DFT results

CuPdO2 in I41/amd by r2SCAN+U → bulk modulus 172 GPa
monoclinic O₅Sn₃V in P2₁/c by r2SCAN+U+rVV10 → density ρ 5.80 g/cm3, formation energy with respect to competing phases 40 meV atom⁻¹
trigonal CO₂Zr₂ in P3̄m1 by r2SCAN+rVV10 → atomic volume 11.9 Å^3/atom
tetragonal Ca₃N₃Tl in P4/mmm by DFT (r2SCAN) → density ρ 5.11 g/cm3, formation energy with respect to competing phases 164 meV atom⁻¹, cohesive energy 3.82 eV/atom, density of states at the Fermi level 0.24 per eV per atom
orthorhombic GeO₂Zn in P2₁2₁2₁ by DFT (r2SCAN) → calculated E_gap 2.78 eV
trigonal HfMnSc₂Se₆ in P31c by r2SCAN+rVV10 → density ρ 5.60 g/cm3, formation energy with respect to competing phases 9 meV atom⁻¹, cohesive energy 5.11 eV/atom
hexagonal C₂CrLa in P6₃/mmc by DFT (r2SCAN) → rigidity modulus 85 GPa, Young's modulus (Y) 206 GPa
cristobalite-type BO₄P in I4̄ by DFT (r2SCAN) → density ρ 2.79 g/cm3, formation energy with respect to competing phases -185 meV atom⁻¹, cohesive energy 5.97 eV/atom [observed: density = 2.81 g/cm³]
BaMn2N2 in Pnma by DFT (r2SCAN) → calculated E_gap 0.53 eV
cubic CoMg₂O₄ in Fd3̄m by r2SCAN+U → bulk modulus 164 GPa
monoclinic Al₉Fe₂ in P2₁/c, (111) facet by DFT (r2SCAN) → work function 4.11 eV
MoNi4P in C2/m by DFT (r2SCAN) → maximum local moment m_max 0.64 μB, saturation magnetisation μ_0M_s 0.00 T, absolute value of the spin polarization at EF 0.00 %, ferromagnetic stabilization energy relative to the lowest competing magnetic order -14 meV per magnetic atom
trigonal ordered Mg₀.₅Zn₀.₅Mn in P3m1 by DFT (r2SCAN) → density ρ 5.17 g/cm3, formation energy with respect to competing phases 62 meV atom⁻¹, cohesive energy 2.43 eV/atom, density of states at the Fermi level 0.47 per eV per atom
Cs2SrFe12O20 in Fm-3 by r2SCAN+U, by a search for non-collinear orders → M_tot (noncollinear) 0.00 μB per formula unit
orthorhombic Al₂Se₃ in Cmc2₁, no spin by r2SCAN+rVV10 → enthalpy of formation -0.98 eV/atom [observed: Al2Se3 (monoclinic, Cc): formation enthalpy = -566.9 kJ/mol (298.15 K)]
triclinic Ca₃Fe₄O₂₄V₆ in P1̄ by r2SCAN+U → rigidity modulus 37 GPa, Young's modulus (Y) 99 GPa
monoclinic C₂CrF₁₂Fe₃O₄ in Cm, (101) facet by r2SCAN+rVV10 (remark: may be polar) → surface energy per unit area 0.60 J m⁻²
rhombohedral Br₃LiSn in R3c by r2SCAN+rVV10 → net spin moment 0.00 Bohr magnetons per atom
orthorhombic F₄Mg₁₀O₁₄Si₃ in Pnnm by G0W0@r2SCAN, before the exciton → one-shot GW bandgap before subtracting the exciton binding energy 8.80 eV
orthorhombic Fe₄O₉PbTe in Pmc2₁ by r2SCAN+U → calculated smallest direct gap 2.45 eV
monoclinic FeLiSe₂ in Cm by hybrid DFT (HSE06) → enthalpy of formation -0.81 eV/atom
AlB2P3 in Imm2 by DFT (r2SCAN) → density ρ 2.73 g/cm3, formation energy with respect to competing phases 196 meV atom⁻¹, cohesive energy 4.73 eV/atom
monoclinic CrF₇O₂Re₂ in C2/c by r2SCAN+U → enthalpy of formation -2.34 eV/atom
orthorhombic In₃P₂ in Cmc2₁ by r2SCAN+rVV10 → enthalpy of formation -0.23 eV/atom